{"compound": "an O vacancy holding one H in amorphous InGaZnO4", "system": "charge 0, with H bonded to Zn at 1.66 Å, Zn at 1.81 Å, and 2.27 Å from the nearest O", "method": "r2SCAN meta-GGA", "remark": "a learned potential made the glass", "Bader atomic charge of H [e]": -0.45}
{"compound": "capacitor at V = 0 (film: wurtzite Al0.86B0.14N (0001), both electrodes: VN (111) with N termination)", "system": "8 cation planes thick, ordered alloy with zigzag chains of the rarer cation, rock-salt VN strained to fit the film, single domain", "method": "r2SCAN+rVV10", "remark": "not checked against measurements; an electrode reconstructed; an interface reacted", "P_z(mid-film structure) − P_z(layered hexagonal) at zero field [μC/cm2]": 137.8, "out-of-plane strain ε_zz in the middle of the film (vs. bulk at the same in-plane lattice constants) [%]": 0.0}
{"compound": "(110)-oriented ZnF2 surface", "system": "ligand transfer F* + SiCl(CH3)3 → Cl* + SiF(CH3)3, which hands Cl to a top Zn atom (originally bonded to 5 F), 1.65 nm² cell", "method": "ωB97M-V//r2SCAN+rVV10", "remark": "not checked against measurements", "relative energy of the most stable bound configuration found, referenced to the separated reactants [eV]": -1.84, "ΔE (most strongly bound state found → separated products) [eV]": 1.17}
{"compound": "amorphous In-Ga-Zn-O (In:Ga:Zn = 1:1:2)", "system": "O atom (neighbours Ga at 1.86 Å (which has 4 O), Zn at 1.95 Å (4 O), Zn at 1.97 Å (4 O), Zn at 2.00 Å (4 O)), defect-free, quenched sample 7, 1 eV broadening, energy scale calibrated to ZnO's measured peak", "method": "r2SCAN with half a core hole", "remark": "not checked against measurements; a learned potential made the glass", "O K-edge σ_abs at peak 1 of 3 [Mb]": 1.15, "O K-edge absorption cross section at the 2nd of 3 peaks [Mb]": 1.25, "oxygen K-edge X-ray absorption cross section at peak 3 of 3 [Mb]": 0.60}
{"compound": "bare (111) surface of cubic bixbyite Y2O3", "system": "surface Y atom (bonded to 5 O, and to O of the adsorbate; 1.0 Å below the adsorbate-free surface's top heavy atom; one of 3 alike) beside reacted HCOOH (split into CHO2 (on Y) and H (on O)), coverage 0.52 per nm²", "method": "PBEsol ΔSCF on r2SCAN+rVV10 geometries", "remark": "its lab check passed, but had no case like this; other products may be lower; less sure for a transition metal in a compound", "Y 3d5/2 relative binding energy (substrate line set to zero) [eV]": 0.30}
{"compound": "amorphous-phase In2O3", "system": "O atom (bonded to 5 In; to 3 In without the defect; 3.09 Å from the defect) at interstitial H (charge -1; as a hydroxyl; nearest metals In at 2.4 Å, In at 2.5 Å, In at 2.7 Å, In at 2.9 Å and In at 2.9 Å)", "method": "r2SCAN meta-GGA", "remark": "not checked against measurements; a learned potential made the glass; it may ionize in a larger cell; metals trap two of the electrons, and in HSE06 such forms are almost never as stable as charge +1; includes a lasting rearrangement of the glass; without the cell's charged background, about 0.2 eV higher per unit of positive charge; with the core hole its sign may differ", "O 1s binding energy shift without final-state effects, relative to the O average in the defect-free film [eV]": -0.14, "initial-state ΔBE(O 1s) vs. the same atom without the defect [eV]": -0.23}
{"compound": "hydroxylated (101) face of α-cristobalite SiO2 with 4.9 OH nm⁻² present as single silanols", "system": "band of the O-H stretch of weakly hydrogen-bonded OH bonded to Hf and Si (one mode per cell) at the reacting site after the step O-HfCl3* + iPrOH → O-HfCl2(OiPr)* + HCl (earlier: HfCl4 binds at O-H and loses Cl as HCl), 1.6 nm² cell", "method": "r2SCAN+rVV10", "remark": "such values missed their lab check in r2SCAN+rVV10; the product may have lower forms", "harmonic vibrational frequency [1/cm]": 3591, "harmonic wavenumber after deuteration (H → D) [1/cm]": 2615}
{"compound": "hexagonal gallium(III) nitride", "system": "F-Zn pair (F_i–Zn_Ga), charge 0, C1 symmetry, local vibrational mode: the 2nd highest of 2, mainly a stretch of Zn-F, in a phonon gap", "method": "HSE06 at r2SCAN's lattice", "remark": "its lab check passed, but had no case like this; the structure may be metastable in r2SCAN", "harmonic mode frequency ω (72-site supercell, Brillouin zone sampled at one point) [1/cm]": 407}